Computed values

## ordered Cd0.5Hg0.5Te [Pnma, no. 62], (100) surface plane, 11.6 Å thick film
DFT (PBEsol) results
electron affinity χ: 4.3 eV

## low-temperature orthorhombic NaCN [Pmmn, no. 59], (001) surface plane, 4.9 Å thick film
DFT (PBEsol) results
electron affinity χ: 2.2 eV

## UO2F2 [R-3m, no. 166], two-dimensional (2D) nanosheet, 2 monolayers
TASK results
electron affinity χ: 6.3 eV

## Hg4MgSeTe4 [Imm2, no. 44], (010) surface plane, 9.1 Å thick film
mBEEF results
electron affinity χ: 4.7 eV

## ScKS2 [R-3m, no. 166], (11-20) surface plane, 3.8 Å thick film
r2SCAN meta-GGA results
electron affinity χ: 2.4 eV

## alpha-ZrI2 [P2_1/m, no. 11], two-dimensional (2D) nanosheet, 4 monolayers
HSE06+D3 results
electron affinity χ: 3.6 eV

## Zr3SSe5 [P31m], sheet, 2 layers
r2SCAN-L results
electron affinity χ: 5.1 eV

## ordered Cd0.25Zn0.75Te [R3m, no. 160], (11-20) surface plane, 8.7 Å thick film
HSE06 hybrid DFT results
electron affinity χ: 3.3 eV

## YPSe4 [P-1, no. 2], two-dimensional (2D) nanosheet, 2 monolayers
DFT-LDA results
electron affinity χ: 4.8 eV

## PbS [P6_3/mmc, no. 194], (11-20) surface plane, 8.1 Å thick film
DFT (PBEsol) results
electron affinity χ: 3.6 eV
experiment: PbS (Fm-3m): electron affinity = 4.6 eV (300 K)

## VMg2Br6 [C2/m, no. 12], two-dimensional (2D) nanosheet, 1L nanosheet
TASK results
electron affinity χ: 3.1 eV

## YHOSe [P2_1/m, no. 11], (110) surface plane, 12.5 Å thick film
r2SCAN+D3(BJ) results
electron affinity χ: 1.5 eV

## Pb2HgBr4 [C2/m, no. 12], (001) surface plane, 14.4 Å thick film
HSE12s results
electron affinity χ: 4.2 eV

## CuLi3Cl4 [R3m, no. 160], (11-20) surface plane, 5.7 Å thick film
r2SCAN+D3(BJ) results
electron affinity χ: 2.2 eV

## Cs2PdS2 [Cmc21], (010) surface, 12.5 Å film
HSE03 results
electron affinity χ: 1.7 eV

## ordered ZnSe0.4Te0.6 [Imm2, no. 44], (100) surface plane, 8.3 Å thick film
HSE12+SOC results
electron affinity χ: 3.1 eV

## Cd3Hg2SeTe4 [R3m], (11-20) surface, 9.1 Å film
rVV10 results
electron affinity χ: 4.3 eV

## CdScCsCl6 [P312, no. 149], (11-20) surface plane, 13.3 Å thick film
r2SCAN meta-GGA results
electron affinity χ: 3.8 eV

## InBi2S4I [C2/m, no. 12], (010) surface plane, 7.9 Å thick film
HSE06 hybrid DFT results
electron affinity χ: 3.7 eV

## ZrNaRb2OF5 [I4mm, no. 107], (100) surface plane, 9.2 Å thick film
HSE06 hybrid DFT results
electron affinity χ: 1.6 eV

## Cu2HfS3 [P21/m], (100) surface, 6.0 Å film
DFT (PBEsol) results
electron affinity χ: 4.3 eV

## MgZn4Se4Te [Imm2], (010) surface, 6.1 Å film
SG4 results
electron affinity χ: 3.6 eV

## CaSe2O5 [C2/c], (001) surface, 10.7 Å film
BEEF-vdW results
electron affinity χ: 3.1 eV

## Rb5H3Cl2 [C2/m, no. 12], (100) surface plane, 18.7 Å thick film
HSE03 results
electron affinity χ: 0.7 eV

## IrLiRb2H6 [P-3m1, no. 164], (11-20) surface plane, 11.8 Å thick film
HSE06 hybrid DFT results
electron affinity χ: 1.5 eV

## CuAsSe2 [Pnma, no. 62], two-dimensional (2D) nanosheet, 1L nanosheet
DFT-LDA results
electron affinity χ: 4.6 eV

## InAl2AsSb2 [Imm2], (010) surface, 6.5 Å film
HISS results
electron affinity χ: 4.8 eV

## Zr3Hf2S7Se3, two-dimensional (2D) nanosheet
HSE06 hybrid DFT results
electron affinity χ: 5.0 eV

## ZnRbP [P-6m2, no. 187], (11-20) surface plane, 8.1 Å thick film
DFT (PBEsol) results
electron affinity χ: 2.2 eV

## Sn2Si5C [Cm, no. 8], (010) surface plane, 3.9 Å thick film
HISS results
remark: doubtful: this k-mesh is coarse for a metal
electron affinity χ: 4.1 eV

## CoOsBaO6 [P312, no. 149], (11-20) surface plane, 7.6 Å thick film
DFT (PBEsol) results
remark: doubtful
electron affinity χ: 5.3 eV

## AlBa3N3 [P6_3/m, no. 176], (0001) surface plane, 11.1 Å thick film
r2SCAN+D3(BJ)-ATM+SOC results
electron affinity χ: 2.0 eV